[DFT (PBE)] orthorhombic Ca₂Pb (dicalcium plumbide) (Pnma): cell volume per atom = 33.1 A^3/atom
[DFT (PBEsol)] La2Ru3Ga (R-3m): heat of formation = -0.28 eV per atom